formula  method  shortest bond from adsorbate C to surface Co [Å]  shortest bond from adsorbate O to surface Co [Å]  longest C-H bond length within the adsorbate [Å]  longest C-C bond length within the adsorbate [Å]  longest C-O bond length within the adsorbate [Å]
CH<sub>2</sub>C(O)CHCO adsorbed on the Co(0001) surface  rev-vdW-DF2  1.99  1.97  1.11  1.46  1.36